DFT results

Compound, System, Functional, Remark, Result
SiH3(NMe2) adsorbed on amorphous HfO2 with 6.7 OH per nm², molecularly adsorbed at 0.84 per nm², r²SCAN+rVV10, "one small patch, and a learned potential made the glass", surface deformation energy 0.22 eV; E_def(adsorbate) 0.23 eV; interaction energy of adsorbate and substrate frozen in their adsorbed geometries -1.50 eV; non-local dispersion part of the adsorption energy -0.54 eV
trimethyl(pyrrolidino)silane adsorbed on amorphous SiO2 with 4.1 F per nm², "coverage 0.69 per nm², intact", r²SCAN+rVV10, "one small patch, and a learned potential made the glass; the surface is metastable, as it has a lower form", surface deformation energy 0.02 eV; E_def(adsorbate) 0.03 eV; interaction energy of adsorbate and substrate frozen in their adsorbed geometries -0.73 eV; non-local dispersion part of the adsorption energy -0.57 eV
C₂H₂ adsorbed on Ru(0001)-(2×2)-O with 0.25 ML O in hcp hollows, molecularly adsorbed at 0.99 per nm², r²SCAN+rVV10, -, surface deformation energy 0.23 eV; E_def(adsorbate) 2.79 eV; interaction energy of adsorbate and substrate frozen in their adsorbed geometries -5.83 eV; non-local dispersion part of the adsorption energy -0.30 eV; zero-point energy change upon adsorption (ΔZPE) 0.08 eV; maximum harmonic frequency of the adsorbate 3089 cm⁻¹
"NEt3 adsorbed on Si(100)-(2×1), with one Cl on each dimer atom", molecularly adsorbed at 0.85 per nm², r²SCAN+rVV10, -, surface deformation energy 0.00 eV; E_def(adsorbate) 0.02 eV; interaction energy of adsorbate and substrate frozen in their adsorbed geometries -0.45 eV; non-local dispersion part of the adsorption energy -0.31 eV